{"formula": "GaSeF", "sg": "P63mc, No. 186", "xc": "DFT (PBEsol)", "remark": "doubtful", "c-axis length [Å]": 7.225}